Calculated properties

## (NH$_{4}$)$_{8}$(BrO$_{4}$)(IO$_{4}$)$_{7}$ (space group C2)
HSE06+D3 results
calculated energy band gap: 4.62 eV

## LuHfTaO$_{6}$ (space group P2$_{1}$2$_{1}$2$_{1}$)
HSE06 results
calculated energy band gap: 5.77 eV

## cubic Rb3Sb (space group Fm-3m)
HSE06 results
calculated energy band gap: 1.21 eV
lab value: band gap = 1.0 eV (cubic, Li3Bi type, p-type)

## Hf$_{5}$Mo$_{3}$O$_{19}$ (space group P$\bar{1}$)
r2SCAN results
calculated energy band gap: 2.21 eV

## TlAl$_{3}$N$_{4}$ (space group Pmn2$_{1}$)
r2SCAN results
calculated energy band gap: 2.07 eV

## Ti$_{4}$Sb$_{2}$Se$_{3}$S$_{8}$ (space group P$\bar{1}$)
HSE06 results
calculated energy band gap: 0.66 eV

## SrCuZnGaS4 (space group Cc)
HSE06 results
calculated energy band gap: 3.16 eV

## Li$_{3}$Cu$_{2}$AlSi$_{2}$S$_{8}$ (space group Pma2)
HSE06 results
calculated energy band gap: 2.33 eV